formula; symmetry; functional; theoretical band gap [eV]
indium orthoniobate; C2/m; DFT-PBEsol; 3.6
zinc indium oxide Zn3InO4; I-42m; HISS; 0.0